Simulation summary

A surface O atom (bonded to 2 Ta; 2.0 Å below the adsorbate-free surface's top heavy atom) beside the adsorbed product of the step O-H* + O-AlEt2* → (O)2AlEt* + C2H6 (earlier: AlEt3 monomer binds at O-H and loses Et as C2H6) on amorphous Ta$_{2}$O$_{5}$ with a surface OH density of 4.7 nm⁻² (adsorbate coverage of 0.79 per nm²) was studied in r²SCAN+rVV10 (remark: one small patch, and a learned potential made the glass; the surface is metastable, as it has a lower form; the product may have lower forms), where its O-Ta bond distance equals 1.92 Å.